Formula, Case, Functional, Remark, Al 2p3/2 chemical shift referenced to the substrate's own Al 2p3/2 line [eV], Initial-state component of the Al 2p3/2 binding energy shift with respect to the substrate line [eV], Final-state contribution to the Al 2p3/2 core-level shift relative to the substrate peak [eV]
a-Al2O3 (7.2 OH/nm²), "surface Al atom (bonded to 4 O, and to C of the adsorbate; 1.7 Å below the adsorbate-free surface's top heavy atom) beside intact adsorbed 1,3-dimethylimidazol-2-ylidene, adsorbed at a surface density of 0.90 × 10¹⁴ per cm²", r2SCAN ΔSCF on r2SCAN+rVV10 geometries, "one small patch, and a learned potential made the glass; the surface is metastable, as it has a lower form", 0.38, 0.41, -0.03